Computed values

formula & system & theory & shortest Cu-Mo distance from the solute [Å] & QTAIM charge of the Cu solute [e] & Voronoi volume of the Cu solute [Å^3] \\
\hline
Cu at the Σ5 (310)[001] symmetric tilt grain boundary in bcc Mo & most stable site, one solute atom per 0.78 nm² & r2SCAN & 2.55 & -0.47 & 16.0 \\